Cu5Co3Ni6 (space group Cm) | EAM (force field) (remark: without LO-TO splitting) | maximum zone-center phonon frequency (no LO-TO splitting) 297 cm^-1